Calculated properties

Task: estimate the r2SCAN+rVV10 result for a Ga$_{3}$OCl$_{5}$(001) slab [P2$_{1}$/c].
Answer: surface formation energy 0.1 J/m2

Q: What does r2SCAN+rVV10 give for a CuBe$_{2}$BS$_{4}$(110) slab [I-42m]?
A: The surface formation energy is 0.8 J/m2.

Q: What does r2SCAN give for a Mg$_{4}$Si$_{6}$O$_{6}$N$_{6}$Te(111) slab [P-43m] (remark: perhaps lowered by a distortion)?
A: The surface formation energy is 1.4 J/m2.

Q: What does r2SCAN give for a ZrNb$_{2}$C$_{3}$(10-11) slab [P6$_{3}$/mmc]?
A: The surface formation energy is 2.4 J/m2.

Task: estimate the r2SCAN+rVV10 result for a HgGe$_{4}$Te$_{5}$(11-20) slab [P3m1].
Answer: surface formation energy 0.4 J/m2

Task: estimate the r2SCAN result for a TlBiTi$_{2}$O$_{6}$(11-23) slab [R3m].
Answer: surface formation energy 0.6 J/m2

Q: What does r2SCAN give for the (10-1) surface of CaSiTeO6 [P21/c]?
A: The surface formation energy is 0.5 J/m2.

Q: What does LDA give for an ErHg$_{2}$Cd(331) slab [Fm-3m]?
A: The surface formation energy is 1.1 J/m2.

Q: What does r2SCAN give for a MnFe$_{3}$Ga(10-2) slab [P2$_{1}$/m]?
A: The surface formation energy is 2.0 J/m2.

Q: What does r2SCAN give for a MgAu$_{2}$O$_{3}$(21-30) slab [P6$_{3}$22]?
A: The surface formation energy is 0.9 J/m2.

Task: estimate the r2SCAN result for the (410) surface of NdLuSc2O6 [Pmn21].
Answer: surface formation energy 1.6 J/m2

Task: estimate the PBEsol result for the (116) surface of PdHgAs [I4/mmm].
Answer: surface formation energy 0.7 J/m2

Q: What does r2SCAN give for a TiAl$_{2}$B$_{6}$(0001) slab [P6/mmm]?
A: The surface formation energy is 1.4 J/m2.

Q: What does r2SCAN give for a CeTh$_{4}$O$_{10}$(103) slab [I4/mmm]?
A: The surface formation energy is 1.1 J/m2.

Q: What does r2SCAN give for an Y$_{2}$Pd$_{2}$O$_{7}$(110) slab [Fd-3m]?
A: The surface formation energy is 2.3 J/m2.

Q: What does r2SCAN+rVV10 give for the (114) surface of Ag2CuAsSe4 [I-4]?
A: The surface formation energy is 0.5 J/m2.

Q: What does r2SCAN give for a K$_{7}$Th$_{6}$F$_{31}$(10-11) slab [R3]?
A: The surface formation energy is 0.5 J/m2.

Task: estimate the r2SCAN result for a LaCrOS$_{2}$(100) slab [Pnma].
Answer: surface formation energy 0.9 J/m2

Task: estimate the r2SCAN result for the (001) surface of Cs6TlGaSb4 [P21/m].
Answer: surface formation energy 0.1 J/m2

Q: What does r2SCAN give for a CaPrMgFeO$_{6}$(100) slab [P2$_{1}$]?
A: The surface formation energy is 1.5 J/m2.

Q: What does r2SCAN give for a Zr$_{8}$N$_{7}$(111) slab [C2/m]?
A: The surface formation energy is 2.0 J/m2.

Q: What does r2SCAN+rVV10 give for a stannite Cu$_{2}$CdSnS$_{4}$(001) slab [I-42m]?
A: The surface formation energy is 0.5 J/m2.

Task: estimate the r2SCAN result for an YScO$_{2}$S(01-11) slab [P3m1].
Answer: surface formation energy 0.7 J/m2

Q: What does r2SCAN+rVV10 give for a Cs$_{2}$Te(110) slab [Pnma]?
A: The surface formation energy is 0.3 J/m2.